DFT results

RbKTlFeO4 in I-4 by rSCAN (remark: not the ground state; doubtful: it includes the strain energy of another functional's geometry) => energy of mixing from K2TlFeO4 and Rb2TlFeO4 in the I-4 structure 10.93 meV/atom